Simulation summary

DFT-r2SCAN predicts that RhAl (CsCl prototype), Σ5 (310)[001] symmetric tilt GB, Zr on Al site (Al substitutional site, 1.9 Å off the boundary plane, 1 solute/0.84 nm²) (remark: not checked against measurements) has an E_seg vs. substitutional solute in bulk RhAl (E_seg < 0: segregation favored) of -0.92 eV.